Simulation summary

Cl at the Σ9 (114)[1-10] symmetric tilt grain boundary in fcc Rh, substituting for Rh, 3.26 solute atoms per nm² by r²SCAN (remark: the solute changed the boundary's structure) -> minimum Cl-Rh distance 2.41 Å, d_min(Cl-Cl) 2.69 Å, Bader charge on the chlorine solute -0.38 e, increase in normal expansion over the pure, solute-free grain boundary 0.08 Å